alpha-quartz germanium dioxide (space group #152), sulfur replacing oxygen (S_O), charge +1, spin 1/2, about C1 symmetry, nucleus: O with 2 Ge at 1.74 to 1.75 Å, 2.94 Å from the atom with the most spin by DFT-HSE06 (remark: a lower, rearranged state exists) → isotropic ¹⁷O hyperfine coupling a -1.72 MHz, axial ¹⁷O hyperfine coupling b (A∥ = a + 2b) -4.01 MHz, quadrupole coupling eQVzz/h of ¹⁷O -7.57 MHz, field-gradient asymmetry η 0.43, net spin on the atom (in its Voronoi cell) 0.021 electrons, net p spin on the atom (in its PAW sphere) 0.019 electrons
interstitial H in amorphous In-Zn oxide (In:Zn = 1:2), 156-atom sample no. 5, Fermi level at the conduction band minimum, against ½H2 by DD-PBE0 (remark: a learned potential made the glass; not checked against measurements; includes a lasting rearrangement of the glass) → formation energy at the most stable site (charge -1, as a hydroxyl beside two trapped electrons) -0.03 eV
Y-Nb co-doped Pbcn HfO2 (6.25 cat.% Y, 6.25 cat.% Nb), clamped to the polar phase's (001) plane at -2% biaxial strain, in its own lowest orientation, one quasi-random Hf28Y2Nb2O64 cell by r2SCAN+rVV10 → effective coordination number of Y 5.8, mean bond length of Y 2.217 Å, effective coordination number of Hf 5.8, mean bond length of Hf 2.074 Å, effective coordination number of Nb 5.5, mean bond length of Nb 1.977 Å
BN (space group F-43m), recoiling B atom, bonded to 4 N, 184-atom cell at 0 K, kicked about 3° off [100], 53° from pointing at a bonded neighbour, on a line that passes 0.2 Å from the B atom 3.6 Å ahead by r2SCAN molecular dynamics (remark: not checked against measurements; from the kinematics of one head-on collision with a free atom) → minimum H ion energy to give the threshold recoil (for any lasting damage) 110 eV, minimum He ion energy to give the threshold recoil (for any lasting damage) 43.4 eV, minimum B ion energy to give the threshold recoil (for any lasting damage) 34.2 eV, minimum F ion energy to give the threshold recoil (for any lasting damage) 37.0 eV, minimum Ar ion energy to give the threshold recoil (for any lasting damage) 51.0 eV, minimum As ion energy to give the threshold recoil (for any lasting damage) 77.6 eV
amorphous In-Ga-Zn oxide (In:Ga:Zn = 3:2:1), metal with a share of the trapped electrons at interstitial H (charge -1; with two electrons trapped on metals) by r2SCAN ΔSCF (remark: not checked against measurements; a learned potential made the glass; without the cell's charged background, about 0.2 eV higher per unit of positive charge; most sites may ionize in a larger cell; some sites aren't minima in HSE06; some sites include a lasting rearrangement of the glass; most sites are probably less stable than at charge +1) → core-level Ga 2p binding-energy shift (relative to its element's mean in the defect-free film, mean over 5 sites where that is Ga) -0.76 eV, core-level Ga 2p binding-energy shift (relative to its element's mean in the defect-free film, lowest of 5 sites where that is Ga) -1.29 eV, core-level Ga 2p binding-energy shift (relative to its element's mean in the defect-free film, highest of 5 sites where that is Ga) -0.42 eV
breaking of the Si-Ge bond in a cluster model of SiGe, SiH2(OH)-Ge(SiH3)3, on reaction with HF2⁻ in the aqueous phase, 3 further explicit waters, etchant at 1 mol/L, associative path by LC-ωPBE-D3(BJ)/SMD//B3LYP-D4 (remark: this method missed its lab check; rough, as its top isn't a saddle; ωB97M-V's barriers for Ge and SiGe are far above those from measured etch rates) → Gibbs energy barrier at 25 °C (largest rise from the reactants or any minimum reached first) 52.9 kJ/mol, log10 of the Eyring rate per bond in s⁻¹ (25 °C, 1 mol/L of etchant) 3.5
orthorhombic nickel monosilicide (NiSi) (space group #62), Al randomly substituted for Si, 3.1 per 100 lattice sites, or 6% of the Si sites by DFT-PBEsol → typical distance from Al to the nearest Al 4.53 Å, typical distance from Al to the nearest Si 2.67 Å, typical distance from Al to the nearest Ni 2.36 Å, typical distance from Si to the nearest Si 2.64 Å, typical distance from Si to the nearest Ni 2.27 Å, typical distance from Ni to the nearest Ni 2.64 Å
cubic gallium antimonide (GaSb) (space group #216), under a constant hydrostatic tension of 2 GPa, in tension along [111], other stresses relaxed, stress and strain counted from the hydrostatic state by DFT-r2SCAN → strain enthalpy (at 1% tensile strain) 0.8 meV/atom, strain enthalpy (at 2.5% tensile strain) 5.2 meV/atom, strain enthalpy (at 5% tensile strain) 20.1 meV/atom, strain enthalpy (at 7.5% tensile strain) 43.1 meV/atom, strain enthalpy (at 10% tensile strain) 72.1 meV/atom, strain enthalpy (at 12.5% tensile strain) 105.4 meV/atom
surface reaction Ni(CH2CHCH2)2_ads + H_ads → Ni(CH2CHCH2)_ads + CH3CHCH2_ads on Al-terminated Ni2Al3(10-11) by optB88-vdW//rev-vdW-DF2 (remark: the same calculation in rev-vdW-DF2 missed its lab check; a lower path, on which other bonds change too, may exist; an earlier saddle may be higher) → activation barrier from the separately adsorbed reactants 1.42 eV
Ru (space group P63/mmc), cleavage through a sheet of Ge on Ru sites in the (0001) plane, 3.95 Ge per nm² or 1 per 4 primitive cells of the plane, neutral cell, cut between atomic planes 2.13 Å apart by DFT-r2SCAN (remark: not checked against measurements; r2SCAN probably overstates the clean faces' magnetism) → relaxed work of separation (both faces together) 4.76 J/m²
short-circuited Cr(110)/Hf0.5Zr0.5O2(001)/Cr(110) capacitor with a polar Pca2_1 film, 8 cation planes thick, ordered alloy, bcc Cr strained to fit the film, abrupt single-domain model, polarization counted from cubic fluorite, polarized from bottom to top, with one O moved from the film's outermost layer into the electrode at the bottom interface, one per 79 Å², neutral cell, planes counted from the interface that the polarization points away from by r2SCAN+rVV10 (remark: not checked against measurements; the electrode is strained by up to 5.4%) → defect-induced band shift relative to the Fermi level in cation plane 1 0.10 eV, defect-induced band shift relative to the Fermi level in cation plane 2 -0.12 eV, defect-induced band shift relative to the Fermi level in cation plane 3 -0.13 eV, defect-induced band shift relative to the Fermi level in cation plane 4 -0.10 eV, defect-induced band shift relative to the Fermi level in cation plane 5 -0.08 eV, defect-induced band shift relative to the Fermi level in cation plane 6 -0.05 eV
HF attack on a SiF3-Ge(GeH3)3 cluster representing SiGe with Si–Ge bond rupture in aqueous medium, 3 further explicit waters, etchant at 1 mol/L, associative path by LC-ωPBE-D3(BJ)/SMD//B3LYP-D4 (remark: this method missed its lab check; in ωB97M-V/SMD it lies below a neighboring minimum, so is no barrier from that side) → Gibbs energy of the first transition state relative to the separated reactants (Si-F forms and H transfer, 25 °C) 32.4 kJ/mol
gas-phase ligand-exchange reaction TaHI4 + AlH3 → TaH2I3 + AlH2I by ωB97M-V//ωB97X-D3(BJ) (remark: not checked against measurements) → transition-state enthalpy at 298 K (relative to the separated reactants, singlet path, step 2 of 2) -90.2 kJ/mol
monoclinic hafnium oxide, barium–tin defect pair (Ba_Hf–Sn_Hf), charge -2, atom: Sn with 6 O at 1.95 to 2.17 Å, part of the defect by HSE06 ΔSCF on r2SCAN geometries (remark: such values missed their lab check, which had only other elements) → core-level Sn 3d binding-energy shift (relative to Sn on Hf's site at charge 0) -0.51 eV
bulk ZnTe (F-43m) in which 1.56% of the zinc sites are occupied by indium (impurity density 2.8×10²⁰ cm⁻³), periodic array of neutral dopants, at the undoped r2SCAN+rVV10 lattice, no spin-orbit coupling by TASK on r2SCAN geometries (remark: not checked against measurements) → magnetic moment per dopant 1 μB, magnetic moment on In 0.18 μB, magnetic moment on In's neighbors 0.42 μB
monoclinic zirconia (space group #14), hafnium–yttrium defect pair (Hf_Zr–Y_Zr), charge +1, spin 1, about C1 symmetry, nucleus: Zr with 7 O at 2.09 to 2.18 Å, 2.18 Å from the atom with the most spin by r2SCAN on HSE06 geometries (remark: the isotropic part lacks core polarization; in a test radical the isotropic part was over 25% off the all-electron value) → axial ⁹¹Zr hyperfine coupling b (A∥ = a + 2b) 0.19 MHz
gallium phosphide (GaP), tellurium–vacancy defect pair (Te_P–V_Ga), in its lowest form at each charge by DFT-HSE06 (remark: it may have changed its form; not checked against measurements) → change in formation energy at -2% biaxial strain in the (001) plane in the most favourable orientation (charge -1, Fermi level at the valence band top) -151 meV
pre-reaction complex of the gas-phase protolysis Ta(CH3O)4(NH2) + NH3 → Ta(CH3O)3(NH2)2 + CH3OH, singlet by PW6B95-D3(BJ)//ωB97X-D3(BJ) (remark: not checked against measurements) → enthalpy at 298 K relative to the separated reactants -46.1 kJ/mol
TS2 of Si–Ge bond oxidation by ClO⁻(aq), SiH(GeH3)2–GeH3 model cluster of SiGe, 3 further explicit waters, etchant at 1 mol/L, multistep oxidation; at this point: Ge-O forms, Si-Ge breaks and O-Cl breaks by ωB97M-V/SMD//B3LYP-D4 → Si-Ge Wiberg bond order (bond to the leaving group) 0.79, intrinsic atomic orbital charge on the central Si 0.48 e, intrinsic atomic orbital charge on the leaving Ge 0.18 e
nonpolar orthorhombic Pbcn HfO2 co-doped with 6.25% Y on the cation sublattice and 3.12% H on the anion sublattice, stress-free, one quasi-random Hf30Y2O62H2 cell by DFT-r2SCAN (remark: not checked against measurements) → energy relative to the polar Pca21 phase 40.9 meV per formula unit
surface-hydroxylated (0001) α-Al2O3 (areal density of bridging OH = 15.3 nm⁻²), Al atom (in CH3Al; bonded to C, and to 3 O of the surface) of the adsorbed product of the step O-H* + O-AlMe2* → (O)2AlMe* + CH4 (earlier: AlMe3 monomer binds at O-H and loses Me as CH4), coverage 0.73 per nm² by r2SCAN ΔSCF on r2SCAN+rVV10 geometries (remark: its lab check passed, but had no case like this; the product may have lower forms) → core-level Al 2p3/2 binding-energy shift (relative to the substrate's own line) -0.27 eV, initial-state part of the Al 2p3/2 shift (relative to the substrate's own line) -0.61 eV
TiO2(101) (anatase, clean surface), O atom (bonded to H and C; donating an H bond to O) of intact adsorbed acetic acid, coverage 0.86 per nm² by HSE06 ΔSCF on r2SCAN+rVV10 geometries → core-level O 1s binding energy (from the vacuum level of the adsorbate-free surface, calibrated to one measured line) 539.04 eV, core-level O 1s binding-energy shift (relative to the substrate's own line) 3.40 eV
amorphous SiO_x (x = 1.5) in a supercell of composition Si44O66, reaction Si-O + NH3 → Si-NH2 + H-O of one molecule with one Si-O bond, at one 1.62 Å bond picked as typical, with the attacked Si bonded to 3 O and 1 Si, and the leaving O to 2 Si at an angle of 150° to the bond by rev-vdW-DF2 on r2SCAN+rVV10 geometries (remark: barely checked against measurements; the glass is a bond-switching model; probably about 0.2 eV too low, to judge by coupled cluster on molecules) → transition-state energy (relative to the free gas and the empty glass) 1.69 eV, activation barrier (from the molecule's lowest state beside the bond) 2.14 eV
H-covered In0.5Ga0.5P(001), 2×2 reconstructed, reaction Ga(C2H5)3(g) + H* → Ga(C2H5)2* + C2H6(g) (exchange with a surface group; the molecule's C atom bonds to the surface group's H atom, and the rest of the molecule stays on the surface) at a surface P atom, one H on each dimer, 1.28 nm² cell by ωB97M-V//r2SCAN+rVV10 (remark: not checked against measurements; one random arrangement of the alloy) → activation barrier (from the adsorbed state) 1.27 eV, transition-state energy (relative to the separated reactants) -0.10 eV, reverse barrier (from the adsorbed products) 1.50 eV, overall barrier (largest rise from any state to a later one, desorption included) 1.27 eV
reaction Rh(acac)(cod)(g) + 67/6 O3(g) → Rh(s) + 13 CO2(g) + 19/2 H2O(g), acac: acetylacetonate, cod: 1,5-cyclooctadiene by rev-vdW-DF2 (remark: this method missed its lab check, putting depositions too far uphill) → electronic reaction energy -83.66 eV, reaction free energy with each gas at 1 bar (200 °C) -90.42 eV, reaction free energy with each gas at 1 bar (300 °C) -91.91 eV, reaction free energy with each gas at 1 bar (400 °C) -93.37 eV
P_Si–H complex near the interface between SiO2 and the polar faces of 4H-SiC, 5.8 Å into the 4H-SiC from interface 1, the Si face, (0001), of 4H-SiC against SiO2 by DFT-HSE06 (remark: one site in one model; the passivant doesn't stay bonded at the defect) → net spin moment (charge state +2) 0.00 μB
HfSiO4 (space group I41/amd), interstitial Sb, in the lowest form on its migration path by DFT-r2SCAN (remark: a rival form or path lies close; not checked against measurements) → relaxation volume (charge -1, Fermi level at the valence band top) 23.3 Å³, relaxation volume (charge -1, Fermi level at the conduction band bottom) 19.4 Å³
amorphous ternary oxide containing indium and gallium in a mole ratio of 2 to 1, O atom (bonded to 2 In and 1 Ga; 2.59 Å from the defect) at an O vacancy (charge 0; the missing O was bonded to 4 In; nearest metals In at 1.8 Å, In at 1.9 Å, In at 2.4 Å, In at 2.5 Å and Ga at 3.5 Å) by DFT-r2SCAN (remark: not checked against measurements; a learned potential made the glass; with the core hole its sign may differ) → initial-state O 1s binding-energy shift (relative to its element's mean in the defect-free film) -0.07 eV, initial-state O 1s binding-energy shift (relative to the same atom without the defect) 0.25 eV
amorphous phase of In-Ga-Zn-O with 1:2:1 cation stoichiometry, O atom (bonded to 1 Ga and 2 Zn; 1.75 Å from the defect) at an O vacancy holding two H (charge +2; as one H on metal and a hydroxyl; the missing O was bonded to 2 Ga and 1 Zn; nearest metals Ga at 1.7 Å, Zn at 2.1 Å, Ga at 2.9 Å, Ga at 3.1 Å and Zn at 3.3 Å) by LAK on r2SCAN geometries (remark: such values missed their lab check; a learned potential made the glass; includes a lasting rearrangement of the glass; the sign means little, as η is near 1) → quadrupole coupling C_Q of ¹⁷O -3.39 MHz
clean (100) surface of TiN, C atom (in C2H5; bonded to 3 H and C) of the adsorbed product of the step AlEt3 → AlEt2* + Et*, coverage 0.86 per nm² by r2SCAN on r2SCAN+rVV10 geometries (remark: the product may have lower forms) → Bader charge of C (ground state) -0.01 e, Bader charge of C (with the core hole, counting its charge) -1.09 e, adsorbate's gain of Bader electrons with the core hole (which overstates the charge transfer) 0.51
amorphous phase of In-Ga-Zn-O with 1:1:2 cation stoichiometry, O atom (bonded to 2 Ga and 1 Zn; 2.51 Å from the defect) at interstitial H (charge -1; as H on metal; nearest metals Zn at 1.7 Å, Ga at 1.7 Å, Zn at 2.6 Å, Ga at 3.2 Å and In at 3.3 Å) by DFT-r2SCAN (remark: not checked against measurements; a learned potential made the glass; usually not the lowest form at this charge; includes a lasting rearrangement of the glass; without the cell's charged background, about 0.2 eV higher per unit of positive charge; with the core hole its sign may differ) → initial-state O 1s binding-energy shift (relative to its element's mean in the defect-free film) -0.53 eV, initial-state O 1s binding-energy shift (relative to the same atom without the defect) -0.36 eV
the reaction TiCpCl3* → TiCpCl2* + Cl* on Si-terminated C54-TiSi2(111) precovered with 8.8 Si per nm², 1.36 nm² cell by harmonic transition-state theory on rev-vdW-DF2 (remark: this method missed its lab check on clean surfaces' barriers; may be too fast, as any rise to the separated fragments isn't counted) → log10 of the forward rate constant in s⁻¹ (200 °C) 8.7, log10 of the forward rate constant in s⁻¹ (300 °C) 9.3, log10 of the forward rate constant in s⁻¹ (400 °C) 9.7, log10 of the reaction probability per collision from the gas (300 °C) -3.2